DFT results

| compound | symmetry | case | method | remark | result |
|---|---|---|---|---|---|
| Cd₅HgS₃Se₃ | Cm, no. 8 | (001) plane strained biaxially by +2% | DFT-PBEsol | - | longest center-to-vertex distance in the Se coordination polyhedron 2.658 Å; (001) out-of-plane strain -2.555 % |
| CsRbPdIBr₅ | Imm2, no. 44 | - | DFT-r2SCAN | - | cell volume per atom 34.8 Å^3/atom |
| AsFeNi₂O₆ | R3, no. 146 | - | MACE-MPA-0 (machine-learned potential) | - | Hill-averaged shear modulus GH 90.12 GPa; Young's modulus (Voigt–Reuss–Hill average) 236.7 GPa; C11 348.6 GPa; C12 162.7 GPa; C13 139.5 GPa; C33 325.0 GPa |
| ScGa₂BP₄ | Pm, no. 6 | 4 GPa | DFT (LDA) | - | reciprocal of the direction-averaged inverse hole effective mass 0.627 m_e |
| CaMgS₂ | R-3m, no. 166 | - | DFT-PBEsol | - | C33 125.3 GPa; C44 47.47 GPa; VRH Poisson's ratio 0.239; longitudinal wave velocity of the polycrystalline aggregate 6.893 km/s; shear sound speed (polycrystalline) 4.039 km/s; θD from elastic constants 492.9 K |
| wurtzite InAs | P63mc | +3% biaxial strain in the (0001) plane, other dimensions held | DFT (LDA) | - | elastic strain energy 20.00 meV per atom; mean in-plane stress (negative in compression) 3.725 GPa |
| B2AsN | R3m | - | DFT-PBEsol | - | cell volume per atom 9.7 Å^3/atom |
| CsCl-type caesium bromide | - | 4 GPa | PBE+D3(BJ) | - | reciprocal of the direction-averaged inverse hole effective mass 0.870 m_e |
| WSiC₂ | I-42d, no. 122 | - | MACE-MPA-0 (machine-learned potential) | - | E_f 0.27 eV per atom |
| WMoO6 | P4/mmm | at 12 GPa | PET-OMat-S (machine-learned potential) | - | cell volume per atom 13.4 Å^3/atom |
| Sc₃B₅As₈ | Pm, no. 6 | - | DFT-PBEsol | - | D_calc 4.994 g/cm³; mean NN distance 2.149 Å; length of lattice vector a 5.647 Å; cell parameter along the b axis 3.336 Å; unit-cell parameter c 14.08 Å; β (conventional cell) 98.86 deg |
| manganese(IV) oxide | I4/m, no. 87 | ferromagnetic order | DFT-PBE | - | magnetic moment per atom 1.00 μB/atom |
| hafnium titanate | I-4m2, no. 119 | +2% strain along the [001] axis, no transverse cell relaxation | DFT-PBEsol | - | wavenumber of the lowest-lying optical phonon at the Brillouin zone centre (negative if imaginary) -116.3 1/cm |
| In3PAsSb | P3m1 | - | PET-OMat-S (machine-learned potential) | without LO-TO splitting | ω_max(Γ) 286 1/cm |
| SnSi₂O₆ | C2, no. 5 | 16 GPa | GLLB-SC | - | effective mass of electrons 0.48 m_e |
| SnGe₃Si₈ | P3m1, no. 156 | (0001) plane strained biaxially by +2.4% | GFN1-xTB (tight binding) | - | cell volume per atom 24.1 Å^3/atom |